Simulation summary

HSE12s predicts that the (010) surface plane of Rb2Na3Br5 [C2/m] (d_slab = 6.7 Å) has a calculated band gap of 4.4 eV.

WC predicts that Sc6Bi2SbSe3 [C2/m] has a calculated band gap of 0.0 eV.

HISS predicts that TiRh4Al5 [P4/mmm] has a calculated band gap of 0.0 eV.

GW (G0W0 from HSE06) gives YRhTe [F-43m] a calculated band gap of 0.8 eV.

HISS gives the (110) surface of Mn2FeGe [F-43m] (4.0 Å film) a calculated band gap of 0.0 eV.

HSE gives the (110) surface of RuPtNi2Al2 [P4mm] (5.9 Å film) a calculated band gap of 0.0 eV.

GGA-PBEsol gives CdHg4Se2Te3 [Cm] a calculated band gap of 0.0 eV.

HSE predicts that the (110) surface plane of Ni4Si [I4/m] (d_slab = 7.7 Å) has a calculated band gap of 0.0 eV.